First-principles data

crystal & symmetry & case & functional & remark & result & experiment \\
\hline
LiNbO3-type zinc tin trioxide & - & substitutional Be impurity at the Zn site (Be$_{\mathrm{Zn}}$), 1 in every 8 substituted & vdW-DF3-opt1 & doubtful: it includes the strain energy of another functional's geometry & substitution energy -1.81 eV & - \\
4H(a)-tantalum(IV) selenide & - & substitutional Ga impurity at the Ta site (Ga$_{\mathrm{Ta}}$) (site 1 of 3), doped with 25% gallium & r2SCAN+D3(BJ) & - & density of states within about 0.4 eV of the Fermi level 0.621 states/eV per atom & - \\
Zr$_{2}$TiNi & P4mm, No. 99 & - & LDA & - & density of states within about 0.2 eV of the Fermi level 1.077 states/eV per atom; mean Fermi velocity 2.418 10⁵ m/s & - \\
ZrTaTiWC4 & Cm & - & TPSS & doubtful: it includes the strain energy of another functional's geometry & energy of formation -0.69 eV per atom & - \\
BaCuCrAs2 & I-4m2 & - & LDA & - & density of states within about 0.2 eV of the Fermi level 0.536 states/eV per atom; spin polarisation near the Fermi level 71.57 %; largest spin moment on one atom 2.509 μB & - \\
Y$_{3}$HfNi$_{8}$ & R3m, No. 160 & neutral missing Y atom (V$_{\mathrm{Y}}$) (next to 12 Ni and 4 Y), 36 atoms per supercell, pure elements as reference & r2SCAN+rVV10 & - & defect formation energy 0.01 eV & - \\
La$_{2}$ScTe$_{2}$S$_{2}$(1 0 0) & I4/mmm, No. 139 & t$_{film}$ = 7.2 Å & HSE06 & doubtful & work function 2.96 eV & - \\
Ir$_{7}$Ga & Fm$\bar{3}$m, No. 225 & substitutional Hg impurity at the Ga site (Hg$_{\mathrm{Ga}}$), 1 in every 4 substituted & PET-MAD-S 1.6 (machine-learned potential) & - & substitution energy 2.33 eV & - \\
barium metastannate (BaSnO$_{3}$) & C2/c, No. 15 & (0 0 1) face, t$_{film}$ = 11.0 Å & PBEsol & - & calculated band gap 1.89 eV & bulk BaSnO3 (Pm-3m): band gap = 3.0 eV \\
rhombohedral Zn$_{2}$HgBeS$_{4}$ & R3m & - & r2SCAN & - & hole mass (harmonic mean over directions) 0.538 m_e & - \\
Ti$_{3}$Ni$_{2}$Au$_{3}$ & P$\bar{6}$2m, No. 189 & - & r2SCAN & doubtful: the average over energy may be far from the value at the Fermi level itself, and can even change the other way & density of states within about 0.4 eV of the Fermi level 0.789 states/eV per atom & - \\
Zn$_{6}$S$_{5}$Se & C2, No. 5 & - & HSE06 & - & calculated smallest direct gap 3.067 eV & - \\